DFT results

Task: estimate the r²SCAN result for KCd(OCN)3 (space group Pnma).
Answer: average net Bader charge per K atom 0.90 e, average net Bader charge per Cd atom 1.35 e, average net Bader charge per C atom 2.04 e, average net Bader charge per O atom -1.26 e and average net Bader charge per N atom -1.52 e